Q: What does r²SCAN molecular dynamics give for the recoil ejection of SiF from the surface of H-covered Si(111) (one H on each first-layer Si) after incorporating 0.9 HF units per nm² of surface (9.024 eV of recoil energy imparted along the outward normal to the entire SiF moiety, attached via 3 Si–Si bonds with its Si lying 1.63 Å beneath the topmost atom, 1.15 nm² simulation cell, 0 K, single run)?
A: The kinetic energy of the SiF along the normal (at 8.76 fs) is 8.22 eV, the kinetic energy of the SiF along the normal (at 17.76 fs) is 6.26 eV, the kinetic energy of the SiF along the normal (at 29.76 fs) is 3.79 eV, the kinetic energy of the SiF along the normal (at 43.26 fs) is 2.08 eV, the kinetic energy of the SiF along the normal (at 62.76 fs) is 1.24 eV and the kinetic energy of the SiF along the normal (at 88.26 fs) is 0.73 eV.